Simulation summary

Formula, Symmetry, System, Functional, Remark, Result
tetragonal AgIn4AlTe8, P-42m, "Sb on the Te site (Sb_Te) (next to 1 Ag and 2 In), substitution level 1/16", MVS, doubtful, net magnetic moment of the simulation cell (spin only) 0.333 Bohr magnetons; largest on-site spin moment 0.122 Bohr magnetons
Ba2SiSSe3, P21/m, "P substituting for Se (site 1 of 2), 16.7% P", DFT (PBEsol), -, net magnetic moment of the simulation cell (spin only) 1 Bohr magnetons; largest on-site spin moment 0.328 Bohr magnetons
beta-MgMoO4, C2/m, "V substituting for Mo (site 2 of 2), 1 in 4", TASK, -, net magnetic moment of the simulation cell (spin only) 1 Bohr magnetons; largest on-site spin moment 0.444 Bohr magnetons
rhombohedral GaAl3As4, R3m, "neutral As vacancy (V_As) (site 8 of 8), 48-atom supercell", mTASK, -, net magnetic moment of the simulation cell (spin only) 1 Bohr magnetons; largest on-site spin moment 0.169 Bohr magnetons
In2PAs, P3m1, "neutral As vacancy (site 3 of 4), 48-atom cell", DFT (LDA), "doubtful: the moment doesn't fit the electron count, so bands are partly filled on this k-mesh", net magnetic moment of the simulation cell (spin only) 0.668 Bohr magnetons; largest on-site spin moment 0.120 Bohr magnetons
SrMn2Sb2, P-3m1, "Te substituting for Sb, 1 in 12", DFT (r2SCAN), doubtful, net magnetic moment of the simulation cell (spin only) 0.290 Bohr magnetons; largest on-site spin moment 4.414 Bohr magnetons
monoclinic GdNbO4, -, "Pt on the Nb site (Pt_Nb), substitution level 1/4", PBEsol+SOC, doubtful, net magnetic moment of the simulation cell (spin only) 28.41 Bohr magnetons; largest on-site spin moment 6.750 Bohr magnetons; largest absolute orbital contribution to an atom's magnetic moment 0.086 Bohr magnetons
trigonal Ga2Al4P3As3, P3m1, "Hg on the Al site (Hg_Al) (site 4 of 4), substitution level 1/16", PBEsol+D3, "doubtful: the moment doesn't fit the electron count, so bands are partly filled on this k-mesh", net magnetic moment of the simulation cell (spin only) 0.556 Bohr magnetons; largest on-site spin moment 0.045 Bohr magnetons